Calculated properties

r2SCAN+rVV10 gives the etch step (*Si)2(*SiH)SiH + F2(g) → (*Si)2SiHF + *SiHF (F2 breaking the Si-Si dimer bond; biaxially strained by -2%) on Si(100)-(2×1), with one H on each dimer atom (1.14 nm² cell) (remark: the molecule's second half may instead land elsewhere or escape) a zero-point term in the energy of reaction, referenced to the separated reactants of 0.09 eV.
r2SCAN meta-GGA gives an In atom (bonded to 6 O; 3.47 Å from the defect) at interstitial H (charge -1; as a hydroxyl; nearest metals Ga at 2.3 Å, Ga at 2.4 Å, In at 2.5 Å, Ga at 2.6 Å and In at 2.9 Å) in amorphous In-Ga-Zn-O (In:Ga:Zn = 1:2:1) (remark: such values missed their lab check, which had only other elements; a learned potential made the glass; metals trap two of the electrons, and in HSE06 such forms are almost never as stable as charge +1; includes a lasting rearrangement of the glass) a C_Q(¹¹⁵In) of 283 MHz and an EFG tensor asymmetry of 0.55.
PBEsol on r2SCAN geometries predicts that vacancy-assisted gallium migration in HfN [Fm-3m, No. 225] (N-site species + V_N pair, chemical-potential range cut off by elemental precipitation or spontaneous vacancies, stability against other compounds not imposed) (remark: the same calculation in r2SCAN missed its lab check; diffusion in real samples may be far faster) has a Q with thermal equilibrium vacancies (Hf-rich limit) of 3.31 eV and a Q with thermal equilibrium vacancies (N-rich limit) of 5.21 eV.
GGA-PBEsol gives Sc-doped antipolar orthorhombic Pbca HfO2 with 12.5% Sc on the cation sites and 3.12% charge-compensating O vacancies on the O sites (epitaxially strained to the (111) plane of the polar phase at -2% biaxial strain, in its own lowest-energy orientation, single Hf28Sc4O62 SQS) (remark: not checked against measurements) an energy relative to the polar orthorhombic Pca2_1 film of -11.7 meV per formula unit.
r2SCAN on HSE06 geometries gives the point defect Co_Ti in anatase TiO2 [I41/amd, No. 141] (charge 0, spin 1/2, about C2v symmetry, nucleus: Ti with 6 O at 1.92 to 2.00 Å, 3.03 Å from the atom with the most spin, mean of 2 alike) (remark: a lower, rearranged state exists) a Voronoi spin population of the atom of 0.000 electrons.
binary-encounter-Bethe (BEB) theory on G0W0 levels//ωB97X-D3(BJ) gives gaseous ZnCl2(C2H4) (name: dichloro(ethylene)zinc) (remark: not checked against measurements) an electron kinetic energy at the ionisation cross-section peak (E_peak) of 76 eV.
transition-state theory on rev-vdW-DF2//r2SCAN+rVV10 gives the reaction N-H* + SnMe4 → N-SnMe3* + CH4 (first ligand exchange) on β-Si3N4(0001) surface with 6.0 NH2/nm² and 6.0 NH/nm² (calculated in a cell of 1.50 square nanometers) (remark: r2SCAN+rVV10 missed its lab check on barriers) a log10 of the first-order rate constant in s⁻¹ for barrier crossing from the adsorbed state at 100 °C of -11.8, a log10 of the first-order rate constant in s⁻¹ for barrier crossing from the adsorbed state at 200 °C of -7.0, a log10 of the first-order rate constant in s⁻¹ for barrier crossing from the adsorbed state at 300 °C of -3.8 and a log10 of the first-order rate constant in s⁻¹ for barrier crossing from the adsorbed state at 400 °C of -1.6.
r2SCAN molecular dynamics gives the recoil ejection of SiF from the surface of bare α-quartz SiO2(0001) surface, its dangling bonds closed by Si–O–Si bridges, with HF added (0.7 per nm²) (recoil: 23.94 eV to whole SiF, direction: outward normal, Si-O bonds to surface: 3, depth of group's Si below highest atom: 1.52 Å, cell: 1.44 nm², temperature: 0 K, one trajectory) an E_kin,⊥(SiF) at t = 58.77 fs of 4.28 eV, an E_kin,⊥(SiF) at t = 71.03 fs of 3.84 eV and an E_kin,⊥(SiF) at t = 84.41 fs of 3.60 eV.
RPBE//rev-vdW-DF2 gives the reaction TaH(NH3)Cp2* → TaHCp2* + NH3* on N-terminated ε-TaN(10-11) (remark: an adsorbate's ring lies on the surface, and has nearly left its metal; the barrier may be far too high, as the path may not begin at the reactant's lowest pose) an energy barrier for the surface reaction from the adsorbed initial state of 0.55 eV.
r2SCAN meta-GGA predicts that the point defect Ir_Ti in rhombohedral BaTiO3 (remark: the spin is unsure) has an unpaired electron count at charge +5 of 0.0, an unpaired electron count at charge +4 of 1, an unpaired electron count at charge +3 of 2, an unpaired electron count at charge +2 of 3, an unpaired electron count at charge +1 of 2 and an unpaired electron count at charge 0 of 1.
HSE06 hybrid DFT predicts that the point defect Sb_Si in Si2N2O [Cmc21, No. 36] (total magnetic moment 1 μB for q = -2 and 0 μB for q = -3, metastable configuration at q = -2) (remark: one charge is never the lowest (negative U); the same atoms are lower as another defect; such energies were too low in their lab check) has a vertical luminescence energy for conduction-band electron capture, initial defect charge -2 of 0.10 eV, a vertical absorption energy for exciting an electron from the defect at charge -3 to the conduction band of 2.64 eV, a classical (Franck-Condon) emission energy for radiative hole capture at charge -3 of 3.96 eV and a vertical valence-band-to-defect transition energy, initial charge -2 of 6.49 eV.
r2SCAN+rVV10//rev-vdW-DF2 gives the reaction CH2NH2* → CH2NH* + H* on Al/Cu-terminated θ-CuAl2(101) (remark: not checked against measurements) a reaction energy E_rxn, non-interacting separate adsorbates of -0.14 eV.
r2SCAN molecular dynamics gives the recoil ejection of Si from the surface of C–H-terminated 4H-SiC(000-1) (one H on each outermost C) (one trajectory with 17.81 eV imparted along the outward normal to Si lying 1.70 Å below the uppermost atom and held to the surface by 4 Si-C bonds, 0.98 nm² surface cell at 0 K) a spin moment inside the atomic spheres of the silicon at 54.55 fs of 0.32 μ_B, a spin moment inside the atomic spheres of the silicon at 78.99 fs of 0.56 μ_B and a spin moment inside the atomic spheres of the silicon at 111.68 fs of 0.56 μ_B.
harmonic transition-state theory on r2SCAN+rVV10//rev-vdW-DF2 predicts that the reaction Zr(CH3O)(MeCp)2(CH2)* → Zr(CH3O)(MeCp)2* + CH2* on Al-terminated D023-ZrAl3(110) (remark: the same calculation in rev-vdW-DF2 missed its lab check on barriers; no saddle, and the path may rise further) has a decadic logarithm of the forward rate coefficient in s⁻¹ at 200 °C of 1.3, a decadic logarithm of the forward rate coefficient in s⁻¹ at 300 °C of 3.4, a decadic logarithm of the forward rate coefficient in s⁻¹ at 400 °C of 4.8 and a 300 °C reverse rate constant per site at unit coverages, log10(k/s⁻¹) of 1.5.
HISS gives a Ge vacancy near the interface in a HfO2/SiO2/Si0.75Ge0.25(001) stack, Si0.75Ge0.25 strained to Si (7.3 Å into the Si0.75Ge0.25 from interface 4, the lower (001) face of Si0.75Ge0.25 against SiO2, at a site bonded to 1 Ge + 3 Si, Fermi level at the VBM of Si0.75Ge0.25, against Ge) (remark: one site in one model; the defect moves or rebonds away from this site; not converged with the cell's size; not checked against measurements) an E_f (q = -1) of 4.52 eV and an E_f (q = -2) of 5.43 eV.
HSE06 ΔSCF on r2SCAN+rVV10 geometries predicts that a C atom (in C4H12N2Ti; bonded to 3 H and N; one of 4 alike) of the adsorbed product of the step O-H* + O-Ti(NMe2)3* → (O)2Ti(NMe2)2* + HNMe2 (earlier: Ti(NMe2)4 binds at O-H and loses NMe2 as HNMe2) on (0001) face of hexagonal-phase La2O3 after hydroxylation, with OH at an areal density of 10.0 nm⁻² (adsorbate coverage of 0.83 per nm²) (remark: not checked against measurements; one of several forms of this termination; the surface is metastable, as it has a lower form; the product may have lower forms; a little less sure, as it converged slowly) has a shift of the C 1s binding energy relative to C bonded to 3 H and N in gaseous Ti(NMe2)4, mean over 8 alike atoms of -1.04 eV.
PBEsol with a finer k-mesh on r2SCAN+rVV10 geometries predicts that (001)-oriented polar orthorhombic ZrO2 (space group Pca2_1) between short-circuited titanium-terminated TiN(111) electrodes (8 cation planes thick, rock-salt TiN strained to fit the film, abrupt single-domain model, polarization counted from cubic fluorite, with 1/2 F added for each outermost cation at its top interface) (remark: not checked against measurements) has an energy of the up-polarized state relative to the down-polarized state of -0.09 J/m².
r2SCAN ΔSCF on r2SCAN+rVV10 geometries gives a Ti atom (bonded to 4 Br, and to 4 Rh of the surface) of intact adsorbed TiBr4 on adsorbate-free Rh(111) (adsorbate coverage of 1.01 per nm²) (remark: its lab check passed, but had no case like this; partly dissociated, with a bond stretched by over 18%; its calibration, in a metal, may not carry over; less sure for a transition metal in a compound) a Ti 2p3/2 binding energy (referenced to the Fermi level, calibrated to one measured line) of 454.70 eV.
r2SCAN meta-GGA gives an In atom (bonded to 5 O; 3.83 Å from the defect) at an O vacancy holding two H (charge 0; as two H on metals; the missing O was bonded to 3 In and 1 Ga; nearest metals In at 2.1 Å, Ga at 2.2 Å, In at 2.4 Å, In at 2.4 Å and Ga at 3.7 Å) in amorphous In-Ga-Zn-O (In:Ga:Zn = 3:2:1) (remark: not checked against measurements; a learned potential made the glass; with the core hole its sign may differ) an initial-state In 1s core-level binding energy shift relative to the In average in the defect-free film of -0.37 eV and an initial-state In 1s core-level binding energy shift relative to the same atom in the defect-free structure of -0.13 eV.
HSE06-D3(BJ)//r2SCAN+rVV10 gives the etch step (*Ge)GeBr3 + HCl(g) → *GeH + GeBr3Cl(g) (HCl breaking the last Ge-Ge back bond) on Ge(111), with one H on each top Ge atom (1.25 nm² cell) (remark: not checked against measurements) a reactant adsorption energy (negative if bound) of -0.29 eV, an energy of reaction for infinitely separated reactants and products of 0.76 eV, a reaction energy ΔEr (free reactants to adsorbed products, desorption excluded) of 0.24 eV and a desorption energy E_des of the volatile product of 0.52 eV.
r2SCAN meta-GGA predicts that interstitial O near the interface of SiO2 with the polar 4H-SiC faces, (0001) and (000-1) (0.6 Å into the amorphous SiO2 from interface 2, the C face, (000-1), of 4H-SiC against SiO2, bonded to 2 Si at charge 0, bonded to 2 Si at charge -2, Fermi level at the VBM of 4H-SiC, against O2 molecules) (remark: one site in one model; includes a wider rearrangement of the stack; its rebonding leaves an atom further out short of a bond; the defect moves or rebonds away from this site; not checked against measurements) has an E_f (q = -1) of 0.16 eV.
r2SCAN ΔSCF on r2SCAN+rVV10 geometries gives a W atom (bonded to O and 4 Cl, and to O of the surface) of intact adsorbed WOCl4 on bare, unpassivated (0001) surface of the α polymorph of Al2O3 (adsorbate coverage of 0.73 per nm²) (remark: not checked against measurements; partly dissociated, with a bond stretched by over 18%; at best metastable, as a reacted form is lower; a bond of the surface opens; less sure, as electrons probably drifted into a level that the hole pulls down; less sure for a transition metal in a compound) a W 4f7/2 binding energy shift vs. gaseous WOCl4 (reference W bonded to O and 4 Cl) of -1.71 eV and a CLS_FS of W 4f7/2 with respect to W bonded to O and 4 Cl in gaseous WOCl4 of -1.78 eV.
r2SCAN meta-GGA gives a Zn atom (bonded to 4 O; 3.62 Å from the defect) at an O vacancy holding one H (charge +1; as H on metal; the missing O was bonded to 2 Ga and 1 Zn; nearest metals Zn at 1.9 Å, Ga at 2.0 Å, Ga at 2.4 Å, Zn at 3.2 Å and Ga at 3.3 Å) in Ga-Zn-O in the amorphous phase (Ga:Zn at. ratio 1:2) (remark: not checked against measurements; a learned potential made the glass; without the cell's charged background, about 0.2 eV higher per unit of positive charge; with the core hole its sign may differ) an initial-state Zn 1s core-level binding energy shift relative to the Zn average in the defect-free film of -0.04 eV and an initial-state Zn 1s core-level binding energy shift relative to the same atom in the defect-free structure of -0.06 eV.
DD-PBE0 on HSE06 geometries predicts that the point defect Mo_C in diamond (C) (charge +1, spin 1/2, about C2v symmetry, nucleus: Mo with 12 C at 1.85 to 2.57 Å, part of the defect and with the most spin) has a Voronoi spin population of the atom of 0.750 electrons.
r2SCAN with HSE06 band edges gives the point defect Li_i in FeSi-type RuSi [P213, No. 198] (remark: an unsure finite-size correction; a lower state may be missing; spin-orbit coupling matters here, and is left out; a level near a band edge may be too shallow; may be too deep; only probably shallow; this method missed its lab check) a (+/0) donor level above the valence band of 0.65 eV and a donor ionization energy (+/0) of 0.09 eV.
r2SCAN+rVV10 gives the band of the rock of CH3 bonded to Si (the 3rd highest in wavenumber of 3 such; one mode per cell) at the reacting site after the step O-H* + SiMe3(NMe2) → O-SiMe3* + HNMe2 on TiN(111) with 1 ML O in the next-layer N positions and H on one third of the O (cell covering 0.9 square nanometres) (remark: not checked against measurements; an idealized termination; the product may have lower forms) an IR band intensity per simulation cell (electric field along the surface normal) of 0.0 km/mol.
PBEsol ΔSCF on HSE06 geometries gives an Al atom (bonded to 4 O at 1.77 to 1.88 Å; 2.0 Å from the defect's centre; 2.8 Å into the amorphous Al2O3 from the interface at the Ga face (0001) of Al0.25Ga0.75N) at an O vacancy (charge +1; spin moment 1 μB; 3.0 Å into the amorphous Al2O3 from the interface at the Ga face (0001) of Al0.25Ga0.75N) in a stack of Al2O3/Al0.25Ga0.75N(0001) interface (remark: atoms' shifts narrowly missed their lab check; one small model of the interface; the glass has partly ordered; the mean of any spin-split line; the frozen core made Al's shifts 12% off in test molecules; includes this model's interface dipole) a shift in the aluminum 2p core-electron binding energy from its mean inside the pristine Al0.25Ga0.75N of 0.73 eV.
HSE06-D3(BJ)//r2SCAN+rVV10 gives the reaction Zr* + 4 F* + 4 Hacac(g) → Zr vacancy + Zr(acac)4(g) + 4 HF(g) at a top Zr atom (originally bonded to 6 F) on ZrF4 in amorphous form (simulation cell with a 1.39 nm² cross-section parallel to the surface) (remark: r2SCAN+rVV10 missed its lab check on which materials etch; one site of one small amorphous model) an overall reaction energy, normalized per atom removed of 2.91 eV.
HISS predicts that interstitial O atom in the vicinity of the a-HfO2/a-SiO2 interface (5.0 Å into the amorphous SiO2 from interface 1, bonded to 1 O + 1 Si at charge 0, bonded to 2 Si at charge -2, Fermi level at the VBM of amorphous HfO2, against O2 molecules) (remark: one site in one model; not checked against measurements) has an E_f (q = 0) of 1.29 eV, an E_f (q = -1) of 5.38 eV and an E_f (q = -2) of 9.59 eV.
r2SCAN on HSE06 geometries gives the point defect Rh_Hf in monoclinic HfO2 [P21/c, No. 14] (charge +1, spin 1, about C1 symmetry, nucleus: O with 1 Rh at 2.09 Å and 3 Hf at 2.17 to 2.30 Å, 2.09 Å from the atom with the most spin) (remark: in a test radical the isotropic part was over 25% off the all-electron value) a ¹⁷O isotropic hyperfine coupling constant of -3.10 MHz and an anisotropic ¹⁷O hyperfine coupling constant b (A∥ = a + 2b) of -2.77 MHz.
r2SCAN on HSE06 geometries gives the (Zn_Ga–H_i) defect complex in beta-Ga2O3 (charge +1, spin 1/2, on the Ga site with 4 O at a mean 1.84 Å, about C1 symmetry, nucleus: Ga with 6 O at 1.92 to 2.06 Å, 2.04 Å from the atom with the most spin) a Voronoi spin population of the atom of -0.006 electrons.
r2SCAN meta-GGA gives the (Si_Al–Sr_La) defect complex in rhombohedral LaAlO3 (charge 0, atom: Si with 6 O at 1.80 to 1.83 Å, part of the defect) a QTAIM atomic charge of Si in the ground state of 3.22 e.